With PBE, we obtain for V substituting for Re in Ti2ReRu in Fm-3m (1 in 8) a lattice constant a of 6.203 Å, a mean distance from the doped site to its 8 nearest neighbours of 2.720 Å and a change in volume per atom of 0.190 %.
In experiments on TiN (Fm-3m), the work function is 4.7 eV. Calculations on the (001) surface plane of titanium(III) nitride (19.1 Å film) with PBE yield a work function of 2.92 eV.
Calculations on the (100) surface of TiSnO4 in I-4m2 (5.7 Å film) with PBE (remark: doubtful: it includes the strain energy of another functional's geometry) yield a surface energy of 0.69 J/m².
With PBEsol, we obtain for the (11-20) surface plane of trigonal Sn2ZnNi in P-3m1 (8.3 Å film) a mean distance to the nearest neighbour of 2.531 Å, a distance between the film's outermost nuclei of 6.384 Å and a shortest distance between two atoms of 2.492 Å.
Calculations on the (100) surface plane of orthorhombic VNbO5 in Pmn2_1 (9.3 Å film) with PBE yield a computed smallest direct gap of 1.843 eV.
With optB86b-vdW, we obtain for the (101) surface plane of tetragonal tungsten digermanide in I4/mmm (9.3 Å film) a surface energy of 1.72 J/m².
With PBEsol, we obtain for a neutral single vacancy in rhombohedral elemental lithium in R-3m (under +2% of biaxial strain in the (111) plane, 36-atom cell) a density of states within about 0.4 eV of the Fermi level of 0.470 states/eV per atom.
Calculations on the (110) surface plane of orthorhombic CoFeB in Fmmm (5.3 Å film) with r²SCAN yield a density of states within about 0.2 eV of the Fermi level of 0.562 states/eV per atom, a spin polarisation near the Fermi level of -42.37 % and a largest spin moment on one atom of 2.848 μB.
Calculations on monoclinic TiHfS2Se2 in P2/m with r²SCAN+rVV10 yield a computed band gap of 0.26 eV.
Calculations on neutral Ga on the P site in rhombohedral GaInP2 in R-3m (28-atom cell, from the pure elements) with r²SCAN yield a formation energy of -0.11 eV.
With PBE, we obtain for rhombohedral GaInPAs in R3m a formation energy of -0.29 eV per atom.
With PBE, we obtain for a neutral Al-on-Ga antisite (site 1 of 2) in GaAl2N3 in Cm (36-atom cell, from the pure elements) a formation energy of -1.93 eV.